Computed values

orthorhombic ZrSnSeS₃ (Pmn2₁, #31) / r2SCAN+rVV10 / stiffness coefficient c11 135 GPa / stiffness coefficient c12 29.5 GPa / stiffness coefficient c13 11.7 GPa / stiffness coefficient c22 102 GPa / stiffness coefficient c23 12.9 GPa / stiffness coefficient c33 29.0 GPa
hexagonal CaPt₂Al₃ (P6/mmm, #191) / r2SCAN / imaginary part of the interband dielectric function at 3 eV 6.8 / imaginary part of the interband dielectric function at 5 eV 6.2
tetragonal BaFe₂Se₄ (I4/m, #87) / r2SCAN / effective mass of electrons 2.30 m_0
orthorhombic BiCd₂O₂(AsO₄) (Cmc2₁, #36) / r2SCAN / electron occupation of the 6s subshell per bismuth atom 1.7 / bismuth 6s band centre (filled states only, valence band top at zero) -7.85 eV / electron occupation of the 6p subshell per bismuth atom 1.4 / bismuth 6p band centre (filled states only, valence band top at zero) -2.92 eV / electron occupation of the 4d subshell per cadmium atom 9.9 / cadmium 4d band centre (filled states only, valence band top at zero) -6.50 eV
trigonal SrGaGe₂ (P3̄m1, #164) / r2SCAN / Bader partial charge averaged over Sr sites 1.37 e / Bader partial charge averaged over Ga sites 0.31 e / Bader partial charge averaged over Ge sites -0.84 e
orthorhombic La₂NiIrZn₄ (Amm2, #38) / r2SCAN / ε_1 at 633 nm 3.3 / imaginary part of the dielectric function at 633 nm 19
Co5(TeO3)4Cl2 (C2/c) / r2SCAN+U+rVV10 / electron occupation of the 3d subshell per cobalt atom 7.2 / cobalt 3d band centre (filled states only, valence band top at zero) -2.61 eV / electron occupation of the 5s subshell per tellurium atom 1.4 / tellurium 5s band centre (filled states only, valence band top at zero) -8.67 eV / electron occupation of the 5p subshell per tellurium atom 1.9 / tellurium 5p band centre (filled states only, valence band top at zero) -4.63 eV
hexagonal Nb₄NiInC₂ (P6̄m2, #187) / r2SCAN / formation enthalpy -0.43 eV atom⁻¹
orthorhombic Ag₅Au₆Ge (Immm, #71) / r2SCAN / formation enthalpy -0.01 eV atom⁻¹
orthorhombic LaRe₂Si₂ (Imma, #74) / r2SCAN / electron occupation of the 5d subshell per lanthanum atom 2.3 / occupied La 5d band center relative to the Fermi level -2.63 eV / electron occupation of the 4f subshell per lanthanum atom 0.2 / occupied La 4f band center relative to the Fermi level -1.82 eV / electron occupation of the 5d subshell per rhenium atom 5.9 / occupied Re 5d band center relative to the Fermi level -2.99 eV
Sc3MoC3 (Cmcm) / r2SCAN / unscreened plasma energy of the conduction electrons 2.47 eV / smallest eigenvalue of the unscreened plasma frequency tensor 1.99 eV / lowest plasmon frequency 18.03 eV / solar absorptivity of the opaque material 54 % / daylight transmission at 10 nm thickness 36 % / spectral extent of optical hyperbolicity 0.00 eV
Mn3ZnGa2 (P4/mmm) / r2SCAN / imaginary part of the interband dielectric function at 0.5 eV 50 / imaginary part of the interband dielectric function at 0.75 eV 38 / imaginary part of the interband dielectric function at 1 eV 29 / imaginary part of the interband dielectric function at 1.25 eV 23 / imaginary part of the interband dielectric function at 1.5 eV 20 / imaginary part of the interband dielectric function at 2 eV 17